DFT results

HSE06 predicts that Ti3VMoN5 (space group R3m) has a formation enthalpy of -1.33 eV per atom.